We ran PBEsol on a neutral Li vacancy in ferroelectric LiTaO3 [R3c] (40-atom cell) and found that its net spin magnetization integrated over the cell is 0.999 Bohr magnetons and its max. atomic spin moment ms is 0.105 Bohr magnetons.